Computed values

Task: estimate the HSE06 hybrid DFT result for a defect of charge +2 consisting of holes self-trapped as a peroxide in an amorphous oxide of indium, gallium and zinc in the atomic ratio 1:1:2 (on atoms no more than a few Å from an O site at the VB top that originally had 1.88 Å, 1.90 Å and 1.91 Å bonds to Zn) (remark: a learned potential made the glass; not checked against measurements, and a related check on crystals missed; a single hole may be bound too weakly; one site in one model; includes a lasting rearrangement of the glass).
Answer: defect correlation energy U_eff -0.14 eV

Q: What does r2SCAN meta-GGA give for H_i near the interface of Al0.25Ga0.75N grown pseudomorphically on GaN(0001) (2.5 Å into the Al0.25Ga0.75N from interface 1, the Ga face, (0001), of GaN against Al0.25Ga0.75N, bonded to 1 N at charge +1, bonded to 3 Ga at charge -1) (remark: one site in one model; the same calculation in HSE06 missed its lab check)?
A: The effective correlation energy U_eff at charge state 0 is -1.48 eV.

Q: What does DD-PBE0 give for N on O's site in amorphous In-Zn oxide (In:Zn = 1:2) (at an O site originally bonded to Zn at 1.92 Å, Zn at 1.99 Å, Zn at 2.06 Å, In at 2.28 Å) (remark: a learned potential made the glass; not checked against measurements, and a related check on crystals missed; a single hole may be bound too weakly; one site in one model)?
A: The defect correlation energy U_eff is -0.36 eV.

Task: estimate the TASK result for an S vacancy near the interface of h-BN on monolayer MoS2 (1.5 Å into the monolayer MoS2 from interface 2, at a site bonded to 3 Mo) (remark: one site in one model; includes a wider rearrangement of the stack; not converged with the cell's size; a broken-symmetry spin state; the same calculation in HSE06 missed its lab check).
Answer: effective correlation energy U_eff at charge state 0 1.49 eV and effective correlation energy U_eff at charge state -1 0.74 eV

Q: What does HSE06 (relaxed in HSE06) give for N occupying the oxygen site in amorphous 3:1:1 In-Ga-Zn oxide (O site originally coordinated by four In atoms at 2.12, 2.24, 2.34 and 2.37 Å) (remark: a learned potential made the glass; not checked against measurements, and a related check on crystals missed; one site in one model; includes a lasting rearrangement of the glass)?
A: The defect correlation energy U_eff is -0.80 eV.

Q: What does HSE06 hybrid DFT give for interstitial O in amorphous In-Ga-Zn-O with an In:Ga:Zn atomic ratio of 3:2:1 (peroxide site, bond lengths at q = 0: O–In 2.10 and 2.12 Å on one end, O–Zn 2.18 Å and O–In 2.21 Å on the other) (remark: a learned potential made the glass; not checked against measurements, and a related check on crystals missed; a single hole may be bound too weakly; one site in one model; a lower form of another sort isn't counted)?
A: The defect correlation energy U_eff is -0.88 eV.

Task: estimate the TASK result for interstitial H near the interface of Si4O5N2 on Si(001) (4.3 Å into the amorphous Si4O5N2 from interface 1, bonded to 1 N at charge +1, bonded to 1 Si at charge -1) (remark: one site in one model; the same calculation in HSE06 missed its lab check).
Answer: effective correlation energy U_eff at charge state 0 -1.82 eV

Q: What does HSE06 (relaxed in HSE06) give for molecular O2 at an interstitial site in a-Ga-Zn-O (Ga:Zn atomic ratio 1:2) (void-adjacent site whose q = 0 configuration is triplet O2 with neither O metal-bound) (remark: a learned potential made the glass; not checked against measurements, and a related check on crystals missed; one site in one model; includes a lasting rearrangement of the glass)?
A: The defect correlation energy U_eff is 0.27 eV.

Q: What does TASK give for V_Si near the fully strained Si0.5Ge0.5/Si(001) heterointerface (0.7 Å from interface 1 on the Si0.5Ge0.5 side, at a site with 2 Ge and 2 Si nearest neighbours) (remark: one site in one model; the same calculation in HSE06 missed its lab check)?
A: The effective correlation energy U_eff at charge state -1 is 0.30 eV.

Q: What does HSE06 hybrid DFT give for N occupying the oxygen site in amorphous 4:1:1 In-Ga-Zn oxide (mean over 4 sites with 3 In around the replaced O) (remark: a learned potential made the glass; not checked against measurements, and a related check on crystals missed; a single hole may be bound too weakly)?
A: The defect correlation energy U_eff is 0.38 eV.

Task: estimate the r2SCAN meta-GGA result for N occupying the oxygen site in amorphous 5:1:3 In-Ga-Zn oxide (O site originally coordinated by Ga (1.79 Å), Zn (1.88 Å) and In (2.10 Å)) (remark: a learned potential made the glass; not checked against measurements, and a related check on crystals missed; a single hole may be bound too weakly; one site in one model).
Answer: defect correlation energy U_eff 0.47 eV

Q: What does HISS give for a Si vacancy near the interface of Si3N4 on Si(001) (3.8 Å into the Si from interface 2, at a site bonded to 4 Si) (remark: one site in one model; includes a wider rearrangement of the stack; the same calculation in HSE06 missed its lab check)?
A: The effective correlation energy U_eff at charge state -1 is 0.69 eV.

Q: What does HSE06 hybrid DFT give for V_O near the interfaces of SiO2 on polar-terminated GaN (1.8 Å into the amorphous SiO2 from interface 2, the N face, (000-1), of GaN against SiO2, at a site bonded to 1 Ga + 1 Si) (remark: one site in one model; the defect moves or rebonds away from this site; not converged with the cell's size; this method missed its lab check)?
A: The effective correlation energy U_eff at charge state +1 is -1.39 eV.

Q: What does DD-PBE0 give for interstitial O in amorphous InGaZnO4 of low density (4.75 g/cm³) (at a site where it rests at charge 0 as a peroxide ion, with O bonded to Ga at 1.91 Å, Zn at 2.03 Å, and O bonded to Ga at 1.89 Å, Zn at 2.20 Å) (remark: a learned potential made the glass; not checked against measurements, and a related check on crystals missed; a single hole may be bound too weakly; one site in one model; a lower form of another sort isn't counted)?
A: The defect correlation energy U_eff is -1.09 eV.

Q: What does r2SCAN meta-GGA give for molecular O2 at an interstitial site in a-In-Zn-O (In:Zn atomic ratio 2:1) (void-adjacent site average) (remark: a learned potential made the glass; not checked against measurements, and a related check on crystals missed)?
A: The defect correlation energy U_eff is 0.26 eV.

Task: estimate the r2SCAN meta-GGA result for N on O's site in amorphous In-Ga-Zn oxide (In:Ga:Zn = 2:1:3) (at an O site originally bonded to Ga at 1.86 Å, Zn at 1.99 Å, Zn at 2.07 Å, In at 2.24 Å) (remark: a learned potential made the glass; not checked against measurements, and a related check on crystals missed; a single hole may be bound too weakly; one site in one model).
Answer: defect correlation energy U_eff -0.13 eV

Task: estimate the DD-PBE0 result for a-In-Ga-O (In:Ga = 2:1) containing an O_i defect (peroxide-type site, coordination in charge state 0: O_a (Ga 1.88 Å, In 2.39 Å), O_b (Ga 1.90 Å, In 2.23 Å)) (remark: a learned potential made the glass; not checked against measurements, and a related check on crystals missed; a single hole may be bound too weakly; one site in one model; a lower form of another sort isn't counted).
Answer: defect correlation energy U_eff -1.23 eV

Q: What does HSE06 (relaxed in HSE06) give for N_O in amorphous Ga-Zn oxide (Ga:Zn = 1:1) (3-fold O site, pre-defect distances 1.83/1.84 Å to Ga and 1.98 Å to Zn) (remark: a learned potential made the glass; not checked against measurements, and a related check on crystals missed; one site in one model)?
A: The defect correlation energy U_eff is 1.16 eV.

Task: estimate the DD-PBE0 result for N_O in amorphous In-Ga oxide (In:Ga = 1:5) (at an O site with original Ga–O bond lengths of 1.85, 1.90 and 1.91 Å) (remark: a learned potential made the glass; not checked against measurements, and a related check on crystals missed; a single hole may be bound too weakly; one site in one model).
Answer: defect correlation energy U_eff -0.51 eV

Task: estimate the HSE06 hybrid DFT result for N_O in amorphous Ga-Zn oxide (Ga:Zn = 1:5) (O site originally coordinated by four Zn atoms at 1.82, 2.05, 2.12 and 2.18 Å) (remark: a learned potential made the glass; not checked against measurements, and a related check on crystals missed; a single hole may be bound too weakly; one site in one model).
Answer: defect correlation energy U_eff 0.58 eV

Q: What does r2SCAN meta-GGA give for interstitial O2 in a-InGaZnO with In:Ga:Zn = 10:1:1 (void-adjacent site whose q = 0 configuration is triplet O2 bound end-on to In, O–In = 2.43 Å, distal O not metal-bound) (remark: a learned potential made the glass; not checked against measurements, and a related check on crystals missed; one site in one model)?
A: The defect correlation energy U_eff is 0.31 eV.

Q: What does r2SCAN meta-GGA give for N occupying the oxygen site in amorphous 2:1:1 In-Ga-Zn oxide (3-fold O site, pre-defect distances 1.83/1.84 Å to Ga and 2.03 Å to Zn) (remark: a learned potential made the glass; not checked against measurements, and a related check on crystals missed; a single hole may be bound too weakly; one site in one model)?
A: The defect correlation energy U_eff is 0.12 eV.

Q: What does TASK give for O interstitial near the amorphous Al2O3/amorphous InGa3Zn2O8 interface (6.4 Å into the amorphous InGa3Zn2O8 from interface 2, bonded to 1 O at charge +2, bonded to 1 Ga + 2 In + 1 Zn at charge -2) (remark: one site in one model; the defect moves or rebonds away from this site; the same calculation in HSE06 missed its lab check)?
A: The effective correlation energy U_eff at charge state +1 is -0.02 eV, the effective correlation energy U_eff at charge state 0 is 0.54 eV and the effective correlation energy U_eff at charge state -1 is -0.56 eV.

Q: What does r2SCAN meta-GGA give for V_C near SiO2/4H-SiC on the polar (0001) and (000-1) faces (Si-coordinated site (CN = 4) in 4H-SiC, d = 6.4 Å from interface 1, (0001) Si face in contact with SiO2) (remark: one site in one model; the same calculation in HSE06 missed its lab check)?
A: The effective correlation energy U_eff at charge state +1 is 0.22 eV, the effective correlation energy U_eff at charge state 0 is 0.88 eV and the effective correlation energy U_eff at charge state -1 is 0.14 eV.

Task: estimate the TASK result for an O vacancy near the monoclinic-ZrO2(001)/amorphous-SiO2 interface (distance from interface 1 into m-ZrO2: 5.9 Å, site bonded to 3 zirconium atoms) (remark: one site in one model; the same calculation in HSE06 missed its lab check).
Answer: effective correlation energy U_eff at charge state +1 0.48 eV, effective correlation energy U_eff at charge state 0 0.95 eV and effective correlation energy U_eff at charge state -1 0.22 eV

Task: estimate the HISS result for N_O in amorphous In-Ga oxide (In:Ga = 1:2) (original O-site coordination: 1 Ga + 2 In at 1.78, 2.05 and 2.12 Å, respectively) (remark: a learned potential made the glass; not checked against measurements, and a related check on crystals missed; a single hole may be bound too weakly; one site in one model; includes a lasting rearrangement of the glass).
Answer: defect correlation energy U_eff 2.42 eV

Task: estimate the HISS result for O vacancy near the amorphous SiO2/amorphous InGaZnO4 interface (3.1 Å from interface 2 in a-InGaZnO4, coordinated by 1 Ga, 1 In and 1 Zn) (remark: one site in one model; not converged with the cell's size; a lower structure may be missing; the same calculation in HSE06 missed its lab check).
Answer: effective correlation energy U_eff at charge state +1 -0.24 eV

Q: What does HSE06 (relaxed in HSE06) give for N occupying the oxygen site in amorphous 2:2:1 In-Ga-Zn oxide (3-fold O site, pre-defect distances 1.82/1.86 Å to Ga and 1.95 Å to Zn) (remark: a learned potential made the glass; not checked against measurements, and a related check on crystals missed; one site in one model)?
A: The defect correlation energy U_eff is 0.80 eV.

Task: estimate the HISS result for oxygen vacancy near the SiO2/Si(110) interface (a-SiO2 side, 4.7 Å from interface 2, site with 2 Si nearest neighbors) (remark: one site in one model; the same calculation in HSE06 missed its lab check).
Answer: effective correlation energy U_eff at charge state +1 -3.09 eV

Q: What does TASK give for an N vacancy near the interface of SiO2 on Si3N4 (6.2 Å into the amorphous Si3N4 from interface 2, at a site bonded to 3 Si) (remark: one site in one model; a nearby site is lower; a lower state of another sort isn't counted; the same calculation in HSE06 missed its lab check)?
A: The effective correlation energy U_eff at charge state +1 is 0.91 eV and the effective correlation energy U_eff at charge state 0 is 1.47 eV.

Task: estimate the r2SCAN meta-GGA result for O vacancy near the amorphous Al2O3/amorphous InGaZn4O7 interface (5.0 Å deep in the a-InGaZn4O7 layer measured from interface 1, bonded to 1 Ga and 3 Zn) (remark: one site in one model; includes a wider rearrangement of the stack; a lower structure may be missing; the same calculation in HSE06 missed its lab check).
Answer: effective correlation energy U_eff at charge state +1 -1.09 eV

Task: estimate the HSE06 (relaxed in HSE06) result for interstitial O in amorphous Ga-Zn oxide (Ga:Zn = 5:1) (at a site where it rests at charge 0 as a peroxide ion, with O bonded to Ga at 2.00 Å, Zn at 2.32 Å, and O bonded to Ga at 1.89 Å, Ga at 1.93 Å) (remark: a learned potential made the glass; not checked against measurements, and a related check on crystals missed; one site in one model).
Answer: defect correlation energy U_eff -1.14 eV